First-principles data

| Compound | Space group | Case | Method | Result | measured |
|---|---|---|---|---|---|
| Nb2HfC3 | Immm | - | hybrid DFT (HSE06) | softest optical mode frequency at q = 0 (negative if unstable) 164.2 1/cm | - |
| chalcopyrite P2SiZn | - | at 2.5 GPa | hybrid DFT (HSE06) | calculated lowest direct bandgap 1.965 eV | P2SiZn (I-42d) at ambient pressure: smallest direct gap 2.96 eV (300 K, electroreflectance) |